DFT results

Q: What does r2SCAN (on a learned potential's structures, which DFT didn't relax again where its forces were small, with any size correction from that potential's own relaxations) give for HfZr2O6 in P21/c?
A: The copper interstitial migration energy along the most favorable pathway is 1.71 eV.

Task: estimate the r2SCAN+U (on a learned potential's structures, which DFT didn't relax again where its forces were small, with any size correction from that potential's own relaxations) result for AlVO3 (aluminum vanadium oxide) in R-3, rhombohedral (ion: Cu, by: interstitial, directions: 1) (remark: here with no correction for the supercell's size).
Answer: copper interstitial migration energy along the most favorable pathway 1.66 eV